First-principles data

| formula | symmetry | case | method | remark | result |
|---|---|---|---|---|---|
| tetragonal ZrVGe | P4/nmm, no. 129 | - | MS2 | - | computed band gap 0.00 eV |
| cubic Pd3Zn | Pm-3m, no. 221 | +1.5% biaxial strain in (001), no Poisson relaxation | WC | without LO-TO splitting | top optical phonon 216 cm-1 |
| trigonal B6P2AsSb3 | P3m1, no. 156 | (10-10) in-plane biaxial strain of -1.6% | HISS | - | computed smallest direct gap 1.418 eV; energy relative to the unstrained cell 8.892 meV/atom; mean in-plane stress, positive in tension -6.250 GPa |
| monoclinic NbPtGe | P2_1/m, no. 11 | - | DFT-r2SCAN | - | density of states within about 0.2 eV of the Fermi level 0.401 states/eV per atom; shear modulus (Hill average) 71.72 GPa; Young's modulus (Hill average) 190.8 GPa; Poisson's ratio (Hill average) 0.330; longitudinal speed of sound in a polycrystal 4.786 km/s; transverse speed of sound in a polycrystal 2.411 km/s |
| trigonal SrSnSeO6 | P312, no. 149 | fixed CaSnSeO6 cell | r²SCANh | - | computed band gap 4.14 eV |
| monoclinic Ba3Sr3Se2Te4 | C2, no. 5 | - | optPBE-vdW | doubtful | mean electron mass 0.40 m_e |
| rhombohedral Cs4SSe | R-3m, no. 166 | - | DFT-PBEsol | - | mean electron mass 0.33 m_e |
| gurimite (barium orthovanadate) | - | -1.5% uniaxial strain parallel to [1-100] | DFT-PBEsol | without LO-TO splitting | top optical phonon 861 cm-1 |